DFT results

| compound | case | method | remark | result |
|---|---|---|---|---|
| gaseous SiCl2(PH3) | name: dichloro(phosphine)silicon | ωB97X-D3(BJ) | - | Hirshfeld charge of the silicon atom 0.09 e; charge on each chlorine atom by Hirshfeld partitioning -0.20 e; Hirshfeld fragment charge q(phosphine) 0.30 e |
| Si(111):H (1 H per top Si) | etch step (*Si)GeCl3 + HCl(g) → *SiH + GeCl4(g) (HCl breaking the last Ge-Si back bond), cell area 1.15 nm² | HSE06-D3(BJ)//r2SCAN+rVV10 with a ωB97M-V cluster correction | not checked against measurements | pre-reaction adsorption energy (negative = favorable) -0.23 eV; overall reaction energy (isolated reactants to isolated products) 0.32 eV; ΔE_rxn from isolated reactants to adsorbed products (before desorption) -0.07 eV; energy required to desorb the volatile reaction product 0.39 eV |
| oxygen vacancy (V_O) close to the interface between amorphous HfO2 and amorphous InGa3Zn2O8 | a-InGa3Zn2O8 side of interface 1, d = 2.5 Å | hybrid DFT (HSE06) | one site in one model; shallow levels aren't counted; includes a wider rearrangement of the stack; a lower structure may be missing | equilibrium charge state for E_F = E_VBM of a-InGa3Zn2O8 2 e; defect charge state with the Fermi level at the conduction band edge of amorphous InGa3Zn2O8 0.00 e |
| gas-phase dissociative electron attachment e⁻ + Rh(Me-amd)(C2H4) → Rh(Me-amd)⁻ + C2H4 | Me-amd: N,N'-dimethylacetamidinato | ωB97M-V//ωB97X-D3(BJ) | not checked against measurements; a ground state's spin is unsure | thermochemical threshold at 0 K 1.60 eV |
| dehydrated amorphous SiO2 with strained, exposed Si sites and 1.4 free OH/nm² | N atom (bonded to 2 C and Si, and to Si of the surface) of intact adsorbed SiMe3(NMe2), surface coverage 0.69 nm⁻² | HSE06 ΔSCF on r2SCAN+rVV10 geometries | not checked against measurements; one small patch, and a learned potential made the glass; the surface is metastable, as it has a lower form | N 1s core-level shift (CLS) from the N site with 2 C and one Si as nearest neighbors in an isolated DMATMS molecule 2.45 eV |
| the reaction cyclo[CH2CH2CH2CH2CH2]* → cyclo[CH2CH2CH2CH2CH]* + H* on Si-terminated hexagonal MoSi2(10-11) | - | harmonic transition-state theory on optB88-vdW//rev-vdW-DF2 | the same calculation in rev-vdW-DF2 missed its lab check on barriers; the barrier may be too low, as DFT didn't follow the whole path | 200 °C forward rate constant, log10(k/s⁻¹) -2.7; 300 °C forward rate constant, log10(k/s⁻¹) -0.2; 400 °C forward rate constant, log10(k/s⁻¹) 1.5; 300 °C reverse rate constant per site at unit coverages, log10(k/s⁻¹) -2.2; log10 of the reaction probability per incident gas molecule at 300 °C -11.7 |
| wurtzite GaN with Ca on 25% of the cation sites and Ge on 25% of the cation sites | stress-free, one quasi-random Ga24Ca12Ge12N48 cell | r2SCAN+rVV10 | not checked against measurements | unit-cell parameter a 3.322 Å; c 5.277 Å |
| rutile germanium dioxide | point defect Ti(Ge), μ_tot(q = 0) = 0 μB, μ_tot(q = -1) = 1 μB | HISS | this method missed its lab check | acceptor level (0/-) above E_v 3.84 eV; acceptor level (0/-) below E_c 1.20 eV |
| zincite (zinc oxide) | point defect Br(O) | r2SCAN with HSE06 band edges + a hydrogenic model with r2SCAN's band mass | the host's gap may be too narrow; this method missed its lab check | donor level (+/0) above E_v 2.51 eV; donor level (+/0) below E_c 0.03 eV |
| loss of F⁻ from gaseous AlF2I⁻ to give AlFI | - | ωB97M-V//ωB97X-D3(BJ) | not checked against measurements | 0 K dissociation energy 4.40 eV |
| tetragonal (P42/nmc) Hf0.5Zr0.5O2 with Gd on 12.5% of the cation sites and compensating vacancies on 3.12% of the O sites | clamped to the polar phase's (001) plane at -2% biaxial strain, in its own lowest orientation, one quasi-random Hf14Zr14Gd4O62 cell | DFT (LDA) | not checked against measurements; the tetragonal cell is distorted, and is tetragonal only on average; nearer to cubic than to tetragonal | average ion-clamped dielectric constant ε_∞ 5.26 |
| isolated neutral Sc–Cs diatomic system | head-on approach along the lowest potential curve found, at the stated c.m. energy | scalar-relativistic MP2 | not checked against measurements | r_min(E = 1 eV) 2.699 Å; r_min(E = 3 eV) 2.218 Å; r_min(E = 10 eV) 1.848 Å; r_min(E = 30 eV) 1.521 Å; r_min(E = 100 eV) 1.171 Å; r_min(E = 300 eV) 0.882 Å |
| clean Ru(0001) vs. methylated amorphous SiO2 as a proxy for SiOCH, with Si-CH3 and OH densities of 2.8 and 1.4 nm⁻² | initial uptake of dicarbonyl(cyclopentadienyl)cobalt after the inhibitor bis(dimethylamino)dimethylsilane (100 Pa; a layer with a one-molecule gap in each cell wherever it stays, which leaves SiOCH with none), precursor gas at 10 Pa | transition-state theory on r2SCAN+rVV10 (no better than guessing on published processes) | this method missed its lab check on sticking probabilities; first steps on ideal surfaces, not a film's selectivity; one patch of a glass that a learned potential made; the slab may have a lower form; this approach missed its lab check on selectivity; uptake on Ru(0001) may be too high | log10(R_Ru(0001)/R_SiOCH) for uptake at 150 °C 19.4; log10(R_Ru(0001)/R_SiOCH) for uptake at 250 °C 15.9; log10(R_Ru(0001)/R_SiOCH) for uptake at 350 °C 13.9 |
| amorphous InGaZnO4 surface with an OH density of 6.9 nm⁻² | tetrakis(dimethylamido)hafnium adsorbed on a full inhibitor layer of aniline (bound by aniline + OH* → C6H6N* + H2O; 4.3 per nm²), surface cell area 1.16 nm² | optB88-vdW//r2SCAN+rVV10 | not checked against measurements; one patch of a glass that a learned potential made; the slab has a lower form | adsorption energy for molecular (undissociated) adsorption, negative if favorable -1.07 eV |
| anatase TiO2 supercell of 8 formula units with 2 La substituting for Ti and 2 Cl for O | stress-free P-1 cell, most stable atomic arrangement found, axes from the ideal anatase unit cell (a ≤ b) | DFT (LDA) | the same calculation in PBEsol on the r2SCAN+rVV10 structure missed its lab check; the anatase cell is probably only metastable; the anatase cell is partly reconstructed | optical dielectric constant ε_opt (E ∥ a) 5.24; ε^∞_bb 5.08; ε^∞_cc 5.22 |
| sapphire (alumina) | point defect H(i), charge -1, atom: Al with 1 H at 1.65 Å and 6 O at 1.87 to 2.16 Å, 1.6 Å from the defect | HSE06 ΔSCF on r2SCAN geometries | such values missed their lab check, which had only other elements | Al 2p core-level shift relative to the perfect crystal -0.51 eV |